HSE06 predicts that a Mo-for-In substitution in bixbyite indium(III) oxide (space group Ia-3) (charge +2, spin 1/2, on the In site with 6 O at a mean 2.19 Å, about C2 symmetry, nucleus: In with 6 O at 2.11 to 2.29 Å, 3.39 Å from the atom with the most spin, mean of 2 alike) has a quadrupole coupling eQVzz/h of ¹¹⁵In of 129 MHz, a field-gradient asymmetry η of 0.71, a net spin on the atom (in its Voronoi cell) of 0.010 electrons, a net s spin on the atom (in its PAW sphere) of 0.007 electrons, a net p spin on the atom (in its PAW sphere) of 0.004 electrons and a net d spin on the atom (in its PAW sphere) of 0.001 electrons.